Computed values

When LiSrAs (space group P4/nmm) is calculated with HISS+SOC, the elastic constant C33 is 58.10 GPa, the elastic constant C44 is 34.85 GPa, the Poisson's ratio (Hill average) is 0.205, the longitudinal speed of sound in a polycrystal is 4.620 km/s, the transverse speed of sound in a polycrystal is 2.815 km/s and the elastic Debye temperature is 324.5 K.

We ran r2SCAN meta-GGA on Rb$_{2}$Ag$_{2}$SeTe (space group P$\bar{6}$m2) (remark: doubtful: the gap is so narrow that the bands may be inverted) and found that its mean electron effective mass is 0.10 m_e.

When Ca$_{2}$Ni$_{4}$B$_{4}$ON (space group Cmmm) is calculated with DFT-LDA, the density of states within about 0.4 eV of the Fermi level is 0.395 states/eV per atom.

When Ga$_{5}$PAs$_{3}$Sb (space group R3m) (uniaxial strain ∥ [11$\bar{2}$0]: +2.25%, transverse dimensions constant) is calculated with r2SCAN meta-GGA, the energy relative to the unstrained cell is 4.781 meV/atom and the uniaxial stress, positive in tension is 2.828 GPa.

When LuZrN$_{2}$ (space group R$\bar{3}$m) is calculated with HSE06 hybrid DFT, the calculated band gap is 0.00 eV.

When Ni$_{2}$CuAl$_{3}$ (space group Cmmm) is calculated with HSE06 hybrid DFT, the elastic Debye temperature is 514.9 K.

We ran HSE06 hybrid DFT on TaNbAsP (space group Pmm2) (remark: without LO-TO splitting) and found that its highest zone-center phonon frequency is 393 cm-1.

We ran PET-OMAD-S+D3(BJ) (machine-learned potential) on MgGaAlSe$_{2}$STe (space group P1) and found that its volume is 24.5 Å³/atom.

We ran r2SCAN+SOC on CdSnSiO$_{5}$ (space group C2/c) and found that its calculated smallest direct gap is 3.152 eV.

We ran HISS on NiAu$_{7}$ (space group Fm$\bar{3}$m) and found that its calculated band gap is 0.00 eV.

We ran G0W0+BSE on CsZn₂BO₃Cl₂ (space group R32) (-1% isotropic strain within the (0001) plane) and found that its binding energy of the lowest direct exciton is 1.071 eV, its energy of the lowest bright exciton is 6.176 eV and its refractive index at 589 nm with excitons is 1.602.

When Cu2HgSiSTe2Se (space group Cm) is calculated with DFT (PBEsol), the volume is 23.8 Å³/atom.

We ran SevenNet-l3i5 (machine-learned potential) on LiNaNb$_{2}$O$_{6}$ (space group Pmm2) and found that its formation energy is -2.42 eV/atom.

We ran DFT (PBEsol) on ZrNbSiC (space group P6$_{3}$mc) and found that its calculated band gap is 0.00 eV.

When HfZrMn$_{4}$ (space group F$\bar{4}$3m) is calculated with r2SCAN-L (remark: doubtful), the volume is 14.3 Å³/atom.

We ran r2SCAN meta-GGA on CsK3Cl4 (space group Cmmm) (+3% biaxial strain in the (010) plane) and found that its volume is 36.0 Å³/atom.

We ran vdW-DF-C09 on fluorite-type LaH2 (space group Fm-3m) and found that its formation energy is -0.74 eV/atom. As measured, it has a formation enthalpy of -48.3 kcal/mol, or -0.698 eV/atom (298 K).

When CdZnSn$_{2}$SbP$_{3}$ (space group P1) (at 8 GPa) is calculated with r2SCAN meta-GGA, the lattice constant a is 5.717 Å, the lattice constant b is 5.760 Å, the lattice constant c is 6.964 Å, the density is 5.563 g/cm³, the mean distance to the nearest neighbour is 2.393 Å and the mean distance from the Sn site to its 4 nearest neighbours is 2.529 Å.

When Sr2CdTeO6 (space group Fm-3m) is calculated with DFT-LDA (remark: doubtful: it includes the strain energy of another functional's geometry), the formation energy is -2.24 eV/atom.

When TlCd$_{2}$BO$_{3}$BrCl (space group R3) is calculated with DFT (PBEsol), the formation energy is -1.43 eV/atom.

When ZrNbRuC (space group P6$_{3}$mc) is calculated with AM05, the density of states within about 0.2 eV of the Fermi level is 0.539 states/eV per atom.

When ZrHfCN (space group I-4m2) is calculated with HSE06 hybrid DFT, the formation energy is -1.50 eV/atom.

We ran r2SCAN+SOC on Cu$_{2}$HgGeS$_{2}$Te$_{2}$ (space group Fmm2) (under biaxial strain of +0.8% in the (010) plane) and found that its calculated band gap is 0.00 eV.

We ran r2SCAN meta-GGA on GaB2P3 (space group P3m1) (+0.8% biaxial strain in the (0001) plane) and found that its energy relative to the unstrained cell is 1.647 meV/atom and its mean in-plane stress, positive in tension is 2.365 GPa.